DFT results

When a Ga atom (with a share of the trapped electrons; neighbours O at 1.87, 1.89 and 1.96 Å; nearest metal Zn at 2.37 Å; 2.72 Å from the defect) at an O vacancy holding one H (charge -1; as H on metal; the missing O was bonded to 1 Ga and 2 Zn; nearest metals Zn at 1.5 Å, Zn at 2.1 Å, Ga at 2.7 Å, Ga at 2.9 Å and Ga at 3.4 Å) in amorphous gallium zinc oxide with an atomic Ga:Zn ratio of 1:1 is calculated with DFT-r2SCAN (remark: not checked against measurements; a learned potential made the glass; metals trap two of the electrons; without the cell's charged background, about 0.2 eV higher per unit of positive charge; with the core hole its sign may differ), the initial-state Ga 1s core-level shift (CLS) from the mean Ga binding energy in the defect-free film is -0.58 eV and the change in the atom's initial-state Ga 1s binding energy on introducing the defect is -0.48 eV.
When a Ga atom (with a share of the trapped electrons; neighbours O at 1.87, 1.90 and 1.94 Å; nearest metal Ga at 2.44 Å; 1.76 Å from the defect) at an O vacancy (charge 0; the missing O was bonded to 1 In and 2 Ga; nearest metals Ga at 1.7 Å, Ga at 1.8 Å, In at 2.6 Å, In at 3.2 Å and Zn at 3.5 Å) in amorphous InGaZnO_x (In/Ga/Zn molar ratio 2/3/1) is calculated with DFT-r2SCAN (remark: not checked against measurements; a learned potential made the glass; with the core hole its sign may differ), the initial-state Ga 1s core-level shift (CLS) from the mean Ga binding energy in the defect-free film is 0.02 eV and the change in the atom's initial-state Ga 1s binding energy on introducing the defect is 0.03 eV.
When a Ga atom (bonded to 5 O; 3.61 Å from the defect) at interstitial H (charge +1; as a hydroxyl; nearest metals Ga at 2.5 Å, In at 2.7 Å, In at 2.7 Å, Ga at 2.8 Å and In at 3.1 Å) in amorphous indium gallium oxide with an atomic In:Ga ratio of 1:1 is calculated with DFT-r2SCAN (remark: not checked against measurements; a learned potential made the glass; without the cell's charged background, about 0.2 eV higher per unit of positive charge; with the core hole its sign may differ), the initial-state Ga 1s core-level shift (CLS) from the mean Ga binding energy in the defect-free film is 0.58 eV and the change in the atom's initial-state Ga 1s binding energy on introducing the defect is 0.01 eV.
We ran DFT-r2SCAN on a Ga atom (bonded to 5 O; 3.86 Å from the defect) at interstitial H (charge -1; as H on metal; nearest metals Ga at 1.6 Å, Ga at 2.0 Å, Ga at 2.7 Å, Ga at 2.9 Å and Ga at 2.9 Å) in Ga2O3 in the amorphous phase (remark: not checked against measurements; a learned potential made the glass; usually not the lowest form at this charge; without the cell's charged background, about 0.2 eV higher per unit of positive charge; with the core hole its sign may differ) and found that its initial-state Ga 1s core-level shift (CLS) from the mean Ga binding energy in the defect-free film is -0.11 eV and its change in the atom's initial-state Ga 1s binding energy on introducing the defect is -0.01 eV.
We ran DFT-r2SCAN on a Ga atom (bonded to 5 O; to 4 O without the defect; 2.50 Å from the defect) at interstitial H (charge +1; as a hydroxyl; nearest metals Ga at 2.3 Å, Zn at 2.4 Å, Ga at 2.5 Å, Ga at 2.5 Å and Zn at 2.6 Å) in amorphous gallium zinc oxide with an atomic Ga:Zn ratio of 2:1 (remark: not checked against measurements; a learned potential made the glass; without the cell's charged background, about 0.2 eV higher per unit of positive charge; with the core hole its sign may differ) and found that its initial-state Ga 1s core-level shift (CLS) from the mean Ga binding energy in the defect-free film is -0.23 eV and its change in the atom's initial-state Ga 1s binding energy on introducing the defect is 0.09 eV.
When a Ga atom (bonded to 4 O; to 5 O without the defect; 2.42 Å from the defect) at an O vacancy (charge 0; the missing O was bonded to 2 In and 2 Ga; nearest metals Ga at 1.8 Å, In at 1.9 Å, Ga at 2.4 Å, In at 2.6 Å and Ga at 3.4 Å) in amorphous InGaZnO4 with a low mass density of 5.53 g cm⁻³ is calculated with DFT-r2SCAN (remark: not checked against measurements; a learned potential made the glass; with the core hole its sign may differ), the initial-state Ga 1s core-level shift (CLS) from the mean Ga binding energy in the defect-free film is 0.62 eV and the change in the atom's initial-state Ga 1s binding energy on introducing the defect is 0.25 eV.
We ran DFT-r2SCAN on a Ga atom (with a share of the trapped electrons; neighbours O at 1.85, 1.85 and 1.99 Å; nearest metal Ga at 2.41 Å; 1.76 Å from the defect) at an O vacancy with one H 2.2 Å away (charge -1; as H on metal; the missing O was bonded to 1 In and 2 Ga; the metals nearest to the vacant site are Ga at 1.0 Å, Ga at 1.8 Å, In at 2.7 Å, In at 3.0 Å and Zn at 3.4 Å) in amorphous InGaZnO_x (In/Ga/Zn molar ratio 2/1/1) (remark: not checked against measurements; a learned potential made the glass; metals trap two of the electrons, and in HSE06 such forms are almost never as stable as charge +1; without the cell's charged background, about 0.2 eV higher per unit of positive charge; with the core hole its sign may differ) and found that its initial-state Ga 1s core-level shift (CLS) from the mean Ga binding energy in the defect-free film is -0.12 eV and its change in the atom's initial-state Ga 1s binding energy on introducing the defect is 0.09 eV.
We ran DFT-r2SCAN on a Ga atom (bonded to 4 O; 3.73 Å from the defect) at an O vacancy holding one H (charge +1; as H on metal; the missing O was bonded to 1 Ga and 3 Zn; nearest metals Ga at 1.7 Å, Zn at 2.0 Å, Zn at 2.1 Å, Zn at 2.6 Å and Zn at 3.4 Å) in amorphous InGaZnO_x (In/Ga/Zn molar ratio 1/3/6) (remark: not checked against measurements; a learned potential made the glass; without the cell's charged background, about 0.2 eV higher per unit of positive charge; with the core hole its sign may differ) and found that its initial-state Ga 1s core-level shift (CLS) from the mean Ga binding energy in the defect-free film is 0.14 eV and its change in the atom's initial-state Ga 1s binding energy on introducing the defect is 0.10 eV.
When a Ga atom (bonded to 4 O; 2.77 Å from the defect) at interstitial H (charge +1; as a hydroxyl; nearest metals Zn at 2.2 Å, Zn at 2.6 Å, Ga at 2.7 Å, Ga at 2.8 Å and In at 2.9 Å) in amorphous InGaZnO_x (In/Ga/Zn molar ratio 1/2/1) is calculated with DFT-r2SCAN (remark: not checked against measurements; a learned potential made the glass; without the cell's charged background, about 0.2 eV higher per unit of positive charge; with the core hole its sign may differ), the initial-state Ga 1s core-level shift (CLS) from the mean Ga binding energy in the defect-free film is 0.41 eV and the change in the atom's initial-state Ga 1s binding energy on introducing the defect is 0.19 eV.
When a Ga atom (bonded to 4 O; 3.76 Å from the defect) at interstitial H (charge -1; as a hydroxyl; nearest metals Ga at 2.5 Å, In at 2.6 Å, Zn at 2.6 Å, Zn at 3.0 Å and In at 3.1 Å) in amorphous InGaZnO_x (In/Ga/Zn molar ratio 3/2/1) is calculated with DFT-r2SCAN (remark: not checked against measurements; a learned potential made the glass; it may ionize in a larger cell; metals trap two of the electrons, and in HSE06 such forms are almost never as stable as charge +1; includes a lasting rearrangement of the glass; without the cell's charged background, about 0.2 eV higher per unit of positive charge; with the core hole its sign may differ), the initial-state Ga 1s core-level shift (CLS) from the mean Ga binding energy in the defect-free film is -0.03 eV and the change in the atom's initial-state Ga 1s binding energy on introducing the defect is 0.04 eV.
When a Ga atom (with a share of the trapped electrons; neighbours O at 1.92, 1.93 and 1.99 Å; nearest metal Ga at 2.53 Å; 1.47 Å from the defect) at an O vacancy (charge 0; the missing O was bonded to 3 Ga; nearest metals Ga at 1.5 Å, Ga at 1.6 Å, Ga at 2.3 Å, Ga at 3.4 Å and Ga at 3.4 Å) in amorphous gallium zinc oxide with an atomic Ga:Zn ratio of 5:1 is calculated with DFT-r2SCAN (remark: not checked against measurements; a learned potential made the glass; with the core hole its sign may differ), the initial-state Ga 1s core-level shift (CLS) from the mean Ga binding energy in the defect-free film is -0.02 eV and the change in the atom's initial-state Ga 1s binding energy on introducing the defect is -0.04 eV.
When a Ga atom (bonded to 4 O; 3.36 Å from the defect) at interstitial H (charge +1; as a hydroxyl; nearest metals In at 2.8 Å, Zn at 2.8 Å, In at 2.9 Å, Ga at 3.4 Å and In at 3.7 Å) in amorphous InGaZnO_x (In/Ga/Zn molar ratio 10/1/1) is calculated with DFT-r2SCAN (remark: not checked against measurements; a learned potential made the glass; includes a lasting rearrangement of the glass; without the cell's charged background, about 0.2 eV higher per unit of positive charge; with the core hole its sign may differ), the initial-state Ga 1s core-level shift (CLS) from the mean Ga binding energy in the defect-free film is 0.04 eV and the change in the atom's initial-state Ga 1s binding energy on introducing the defect is 0.16 eV.
When a Ga atom (bonded to 4 O and 1 H; to 4 O without the defect; 1.76 Å from the defect) at an O vacancy holding one H (charge +1; as H on metal; the missing O was bonded to 3 Ga; nearest metals Ga at 1.8 Å, Ga at 2.0 Å, Ga at 2.1 Å, Ga at 3.1 Å and Ga at 3.6 Å) in amorphous indium gallium oxide with an atomic In:Ga ratio of 1:5 is calculated with DFT-r2SCAN (remark: not checked against measurements; a learned potential made the glass; without the cell's charged background, about 0.2 eV higher per unit of positive charge; with the core hole its sign may differ), the initial-state Ga 1s core-level shift (CLS) from the mean Ga binding energy in the defect-free film is 0.15 eV and the change in the atom's initial-state Ga 1s binding energy on introducing the defect is 0.11 eV.
When a Ga atom (bonded to 4 O; 3.35 Å from the defect) at interstitial H (charge +1; as a hydroxyl; nearest metals Ga at 2.3 Å, Ga at 2.7 Å, In at 2.7 Å, Ga at 2.8 Å and Ga at 2.9 Å) in amorphous indium gallium oxide with an atomic In:Ga ratio of 1:2 is calculated with DFT-r2SCAN (remark: not checked against measurements; a learned potential made the glass; includes a lasting rearrangement of the glass; without the cell's charged background, about 0.2 eV higher per unit of positive charge; with the core hole its sign may differ), the initial-state Ga 1s core-level shift (CLS) from the mean Ga binding energy in the defect-free film is -0.10 eV and the change in the atom's initial-state Ga 1s binding energy on introducing the defect is -0.09 eV.
We ran DFT-r2SCAN on a Ga atom (bonded to 5 O; 3.30 Å from the defect) at interstitial H (charge -1; as a hydroxyl; nearest metals Ga at 2.4 Å, In at 2.7 Å, Ga at 3.0 Å, Ga at 3.3 Å and Ga at 3.4 Å) in amorphous InGaZnO_x (In/Ga/Zn molar ratio 1/4/1) (remark: not checked against measurements; a learned potential made the glass; metals trap two of the electrons, and in HSE06 such forms are almost never as stable as charge +1; includes a lasting rearrangement of the glass; without the cell's charged background, about 0.2 eV higher per unit of positive charge; with the core hole its sign may differ) and found that its initial-state Ga 1s core-level shift (CLS) from the mean Ga binding energy in the defect-free film is 0.29 eV and its change in the atom's initial-state Ga 1s binding energy on introducing the defect is 0.24 eV.
We ran DFT-r2SCAN on a Ga atom (bonded to 4 O; 3.72 Å from the defect) at an O vacancy holding two H (charge 0; as two H on metals; the missing O was bonded to 4 Zn; nearest metals Zn at 1.9 Å, Zn at 1.9 Å, Zn at 1.9 Å, Zn at 2.2 Å and Ga at 3.5 Å) in amorphous InGaZnO_x (In/Ga/Zn molar ratio 5/1/6) (remark: not checked against measurements; a learned potential made the glass; with the core hole its sign may differ) and found that its initial-state Ga 1s core-level shift (CLS) from the mean Ga binding energy in the defect-free film is 0.32 eV and its change in the atom's initial-state Ga 1s binding energy on introducing the defect is -0.08 eV.